DFT results

Crystal & Space group & Case & Method & Interfacial adhesion work W$_{adh}$ with Cu(001) at the r²SCAN+rVV10 level [J m⁻²] & r2SCAN+rVV10 wetting ratio with Cu(001) & Interface energy with Cu(001) (r2SCAN+rVV10) [J m⁻²] \\
\hline
TaThN$_{3}$ & Pnma & partner: Cu(001), face: (1 0 0) & r2SCAN+rVV10 & 1.80 & 0.44 & 2.01 \\